Computed values

Compound, Symmetry, Theory, Remark, Result
orthorhombic CoPtO4, Fdd2, DFT-r2SCAN, -, ρ 9.12 g cm⁻³; ΔE vs. competing phases 12 meV atom⁻¹; E_coh 4.48 eV/atom; electronic DOS g(EF) 0.43 per eV per atom
cubic Eu2MgSiO6, Fm-3m, DFT-PBE, -, magnetization M 1.20 μB per atom
triclinic Li2Hf3O7, P-1, DFT-HSE06, -, calculated band gap 5.91 eV
cubic LiNiCuSn, F-43m, DFT-r2SCAN, -, E_form -0.17 eV/atom
tetragonal Gd2MgCu2, P4/mbm, DFT-r2SCAN, -, magnetization M 3.12 μB per atom
tetragonal K2CuPdF6, I4/mmm, DFT-r2SCAN, -, maximum on-site magnetic moment 1.25 Bohr magnetons; saturation magnetisation μ_0M_s 0.00 T
CaMg2N2, P-3m1, DFT-r2SCAN, -, high-frequency dielectric constant ε∞ (r2SCAN) 5.15
orthorhombic ZnNi6O8, Cmmm, r²SCAN+U, -, magnetization M 0.00 μB per atom
monoclinic Cs2Rb5CuF9, C2/m, DFT-r2SCAN, -, cell volume per atom 22.1 Å³ per atom
rhombohedral CaHg6F8, R-3m, r²SCAN+rVV10, -, ρ 8.30 g cm⁻³; ΔE vs. competing phases 71 meV atom⁻¹; E_coh 2.81 eV/atom
rhombohedral RbRuBr6, R-3m, r²SCAN+rVV10, -, cell volume per atom 30.8 Å³ per atom
triclinic TlGa2TeCl5, P-1, HSEsol, -, E_form -1.09 eV/atom
TiTc2O6, C2/m, DFT-r2SCAN, -, cell volume per atom 10.4 Å³ per atom
SbOF, P-421m, DFT-PBE, -, magnetization M 0.00 μB per atom
monoclinic RuC3O3I2, C2/m, r²SCAN+rVV10, -, ρ 3.77 g cm⁻³; ΔE vs. competing phases 63 meV atom⁻¹; E_coh 5.26 eV/atom
hexagonal Gd4C2H2Se, P63/mmc, DFT-r2SCAN, the magnetic order is undecided, magnetization M 0.00 μB per atom